Computed values

| crystal | system | functional | remark | E_ads of the molecule (negative = bound) [eV] |
|---|---|---|---|---|
| hydroxylated m-ZrO2(-111) with 4.5 × 10¹⁴ bridging OH/cm² | (2,4-dimethylpentadienyl)(ethylcyclopentadienyl)ruthenium adsorbed, 1.33 nm² cell | HSE06-D3(BJ)//r²SCAN+rVV10 | not checked against measurements | -1.25 |
| bare a-HfO2 | tetrakis(dimethylamido)hafnium adsorbed on a full inhibitor layer of (dimethylamino)trimethylsilane (bound by SiMe3(NMe2) → SiC3H9* + C2H6N*; 0.8 per nm²), 1.19 nm² cell | optB88-vdW//r²SCAN+rVV10 | not checked against measurements; one patch of a glass that a learned potential made | -1.94 |
| Cl/Si0.5Ge0.5(100)-(2×1) (two Cl per dimer, one on each atom) | SiH3Cl adsorbed, 1.22 nm² cell | optB88-vdW//r²SCAN+rVV10 | not checked against measurements; one random arrangement of the alloy | -0.27 |
| disordered RuO2 layer on Ru(0001), with 3.8 OH per nm² (a model of ruthenium's native oxide) | bis(tert-butylimido)bis(dimethylamido)molybdenum adsorbed, 1.57 nm² cell | rev-vdW-DF2//r²SCAN+rVV10 | not checked against measurements; includes a change of the surface's moments; its electronic state is in doubt; one patch of a glass that a learned potential made | -2.71 |
| amorphous InGaZnO4 with 6.9 OH per nm² | bis(cyclopentadienyl)ruthenium adsorbed, 1.16 nm² cell | optB88-vdW//r²SCAN+rVV10 | not checked against measurements; one patch of a glass that a learned potential made; the slab has a lower form | -1.07 |
| bare amorphous Al2O3 | (1-ethyl-1,4-cyclohexadiene)(ethylbenzene)ruthenium adsorbed, 1.11 nm² cell | optB88-vdW//r²SCAN+rVV10 | not checked against measurements; crowded by its periodic images; includes a rearrangement of the surface; one patch of a glass that a learned potential made | -2.09 |
| bare W(110) | H2O adsorbed on a full inhibitor layer of butanethiol (bound by BuSH → C4H9S* + ½ H2; 6.1 per nm²), 1.48 nm² cell | RPBE//r²SCAN+rVV10 | r2SCAN+rVV10 missed its lab check on layers' densities and losses; includes a rearrangement of the surface | 1.07 |
| Cu2O(100) with 5.6 bridging OH per nm² (a model of copper's native oxide) | H2O adsorbed on a full inhibitor layer of ethanol (bound by EtOH + OH* → C2H5O* + H2O; 5.6 per nm²), 1.43 nm² cell | HSE06-D3(BJ)//r²SCAN+rVV10 | r2SCAN+rVV10 missed its lab check on layers' densities and losses | -0.10 |